1. NASICON-type silver zirconium phosphate: HSE06 hybrid DFT calculated lowest direct bandgap 5.77 eV